Calculated properties

substitutional Cl on Si sites at the WSi₂(110)/TaN(0001) interface (tetragonal WSi₂, Ta-terminated WC-type TaN) (areal solute density 1/0.71 nm⁻², commensurate 4:9 surface cells, θ = 0.2°, ε(TaN) = 3.1%, 2.3%) was studied in RPBE (remark: the same calculation in r2SCAN missed its lab check; an idealized interface, with no sites tried inside the TaN; the conductor would break within itself first), where its Rice-Wang change in the work of separation per solute atom (negative if embrittling) (solute on the TaN fracture surface) equals -4.92 eV. polar orthorhombic (Pca21) HfO₂ with Ca on 3.12% of the cation sites and compensating vacancies on 1.56% of the O sites (in-plane lattice fixed to the polar phase's (001) plane at +3% biaxial strain, most stable orientation of this phase, one Hf₃₁CaO₆₃ special quasirandom structure) was studied in HSE06 on r2SCAN+rVV10 geometries (remark: not checked against measurements), where its energy relative to the polar Pca21 film equals -23.2 meV per formula unit. BN(C(CH₃)(NCH₃))(CH₃) on Ru(101̄1) was studied in RPBE//rev-vdW-DF2 (remark: the same calculation in rev-vdW-DF2 missed its lab check), where its formation energy (against BH3(g), NH3(g), CH4(g) and H2(g)) equals 2.12 eV. Within r2SCAN on HSE06 geometries, N on C's site next to a vacancy of C in C (Fd-3m) (charge -1, spin 1, about C3v symmetry, nucleus: C with 3 C at 1.49 to 1.50 Å, with the most spin, mean of 3 alike) (remark: in a test radical the isotropic part was over 25% off the all-electron value) is found to have an isotropic ¹³C hyperfine coupling a of 149 MHz and an axial ¹³C hyperfine coupling b (A∥ = a + 2b) of 28.6 MHz. the reaction Ni(dmap)* → Ni(CH3N(CH3)CH2C(CH3)O)* + H* on Al/Ni-terminated NiAl(110) (dmap: 1-dimethylamino-2-propoxide) was studied in r2SCAN+rVV10//rev-vdW-DF2 (remark: this method puts whole depositions too far uphill), where its reaction energy (each species adsorbed separately) equals 0.73 eV. a shorted capacitor of tetragonal (P4mm) BaTiO3 (001) between Ir(001) electrodes (16 cation planes thick, ending in TiO2 below and BaO above, fcc Ir strained to fit the film, abrupt single-domain model, polarized away from the top interface) was studied in r2SCAN+rVV10 (remark: not checked against measurements; carriers spilled into the film in r2SCAN+rVV10, so barriers and fields reflect a pinned band edge, not the interface), where its out-of-plane zero-field polarization of the structure in the film's middle equals 30.0 μC/cm² and its electric displacement field in the film's middle equals 29.7 μC/cm². Within HSE06, interstitial O in InGaZnO4 (P2/m) (Ga and Zn ordered in rows, charge -1, spin 1/2, about Cs symmetry, nucleus: In with 6 O at 2.12 to 2.24 Å, 5.96 Å from the atom with the most spin, mean of 2 alike) (remark: this charge is never the stable one; the state is in doubt; the isotropic part lacks core polarization) is found to have an isotropic ¹¹⁵In hyperfine coupling a of -9.61 MHz and an axial ¹¹⁵In hyperfine coupling b (A∥ = a + 2b) of 0.91 MHz. The Nb_Ge defect in zinc-blende Ge₀.₅Si₀.₅ (ordered structure, charge state -1, 2 unpaired electrons) was studied in r2SCAN, where its distance from Nb to Si (the 4 nearest Si) equals 2.50 Å and its stretching force constant between Nb and Si (the 4 nearest Si) equals 9.2 eV/Å².